Calculated properties

MoSeTe (Cm) by PBE+D3(BJ) => lattice parameter a 27.27 Å, b lattice parameter 3.385 Å, c-axis lattice parameter 5.852 Å, density ρ 7.615 g/cm^3, mean nearest-neighbour distance 2.594 Å, lattice angle β of the conventional cell 102.4 degrees
TaNbO5 (P21/m) by DFT-PBEsol => lattice parameter a 3.843 Å, b lattice parameter 7.704 Å, c-axis lattice parameter 6.755 Å